DFT results

According to RPBE on r2SCAN geometries, one impact of a neutral 25 eV Ar atom on hydroxylated monoclinic HfO2(-111), with 2.3 terminal OH and 2.3 bridging OH per nm², after adding 3.1 HF per nm² (perpendicular impact, aimed 0.31 Å laterally from a Hf atom 2.1 Å beneath the top and 1.68 Å from an O atom 1.6 Å beneath the top, 0 K slab, at the instant of greatest force on the projectile) (remark: not checked against measurements; one trajectory, not a mean) has a potential energy (relative to the slab at rest and the projectile far away) of 21.61 eV.
According to PBEsol on r2SCAN geometries, one impact of a neutral 50 eV Ar atom on Cl-passivated 2×1 Si(100) surface with each dimer atom capped by a single Cl (incident at 55° from the normal, on a line that passes 0.91 Å from Cl 1.9 Å above the top and 1.65 Å from Si 1.2 Å below the top, slab at 0 K, at the moment of the greatest force on the projectile) (remark: not checked against measurements; one trajectory, not a mean) has a potential energy (relative to the slab at rest and the projectile far away) of 16.12 eV.
At the r²SCAN level, one impact of a neutral 50 eV Ar atom on reconstructed a-Al$_2$O$_3$ surface with F (normal incidence, aimed at a point 0.1 Å from the middle of the widest gap between the top atoms, trajectory passing 0.39 Å from Al 1.4 Å below the top and 1.55 Å from O 0.9 Å below the top, slab at 0 K, at peak force on the projectile) (remark: not checked against measurements; one trajectory, not a mean; a learned potential made the glass) shows a potential energy (relative to the slab at rest and the projectile far away) of 25.35 eV.
At the r²SCAN level, one impact of a neutral 25 eV Ar atom on bare Ge(100), with buckled dimers (p(2×2)) (incident along the normal, aimed at a point 0.1 Å from the middle of the widest gap between the top atoms, on a line that passes 1.88 Å from Ge 1.6 Å below the top and 0.26 Å from Ge 3.0 Å below the top, slab at 0 K, at the moment of the greatest force on the projectile) (remark: not checked against measurements; one trajectory, not a mean) shows a potential energy (relative to the slab at rest and the projectile far away) of 17.16 eV.
According to RPBE on r2SCAN geometries, one impact of a neutral 25 eV Kr atom on clean W(110) surface (0 K slab, normal-incidence trajectory whose line lies 0.87 Å from one W at the top and 0.84 Å from another W 2.1 Å under the top, taken at the projectile's force maximum) (remark: not checked against measurements; one trajectory, not a mean) has a potential energy (relative to the slab at rest and the projectile far away) of 15.89 eV.
At the r2SCAN+rVV10 on r2SCAN geometries level, one impact of a neutral 25 eV Cl atom on bare TiN(100) surface (incident along the normal, aimed at a point 0.1 Å from the highest Ti atom, on a line that passes 0.10 Å from Ti 0.2 Å below the top and 0.10 Å from N 2.2 Å below the top, slab at 0 K, at the moment of the greatest force on the projectile) (remark: not checked against measurements; one trajectory, not a mean) shows a potential energy (relative to the slab at rest and the projectile far away) of 16.26 eV.
At the RPBE on r2SCAN geometries level, one impact of a neutral 25 eV Ar atom on α-quartz SiO$_2$(0001), geminal silanol density 9.7 nm⁻², loaded with 2.8 nm⁻² HF (incident along the normal, aimed at a point 0.1 Å from the highest Si atom, on a line that passes 1.57 Å from H 1.6 Å above the top and 1.78 Å from O 1.6 Å above the top, slab at 0 K, at the moment of the greatest force on the projectile) (remark: not checked against measurements; one trajectory, not a mean) shows a potential energy (relative to the slab at rest and the projectile far away) of 10.13 eV.
According to PBEsol on r2SCAN geometries, one impact of a neutral 75 eV Ar atom on clean Ru(0001) surface (normally incident, offset 0.1 Å from the centre of the widest interatomic gap at the top, straight-line path 1.46 Å from an outermost Ru and 1.58 Å from a second outermost Ru, T$_s$ = 0 K, at maximum projectile force) (remark: not checked against measurements; one trajectory, not a mean) has a potential energy (relative to the slab at rest and the projectile far away) of 43.66 eV.